First-principles data

[rSCAN] Sr2AgCu in #160 (remark: doubtful: it includes the strain energy of another functional's geometry): energy of formation = -0.1 eV/atom